r2SCAN run on orthorhombic Hg2S6SeTeZn6 in No. 44, biaxially strained by -1.6% in the (001) plane finished: calculated smallest direct gap = 0.999 eV
HSE06 run on Au2ZnSiS3Te in Cm, on the lattice of Au2CdSiS3Te finished: calculated smallest direct gap = 1.274 eV
r²SCAN50 run on rhombohedral Bi2Cu3KRb2 in No. 166 finished: calculated smallest direct gap = 3.863 eV
TPSSh run on orthorhombic Ba2Lu2O5 in No. 46 finished: calculated smallest direct gap = 3.405 eV